| Compound | Symmetry | System | Functional | Largest spin moment on one atom [μB] |
|---|---|---|---|---|
| GdGa3O6 | Cm | on the lattice of InGa3O6 | PBE | 6.667 |
| Rb2AgCrF6 | Fm-3m | - | LDA | 2.989 |